crystal; symmetry; functional; spectral reflectance R(λ) at 450 nm [%]; spectral reflectance R(λ) at 550 nm [%]; spectral reflectance R(λ) at 633 nm [%]; spectral reflectance R(λ) at 650 nm [%]
InGaRhS4; Imma; r²SCAN; 29; 27; 23; 23
Sr5Pt2Au; I4/mcm, #140; r²SCAN; 44; 52; 58; 59
LaRh3SiB; Cmcm, #63; r²SCAN; 48; 47; 52; 52
Nb2Fe3Zn; P63/mmc, #194; r²SCAN; 58; 57; 61; 61
Sr2AgAu6Ge; C2/m, #12; r²SCAN; 61; 63; 66; 66
Ta3B4; Immm; r²SCAN; 49; 51; 56; 57
Y5SbSe5; C2/m, #12; r2SCAN+rVV10; 23; 19; 12; 11
Ir2Si3; P63/mmc, #194; r²SCAN; 41; 44; 46; 47